First-principles data

BaSrZrO4 in Cmcm by DFT-PBEsol (remark: doubtful: the cell and its end members may not have kept one structure) → enthalpy of mixing ΔH_mix from the I4/mmm end members Sr2ZrO4 and Ba2ZrO4 9.143 meV/atom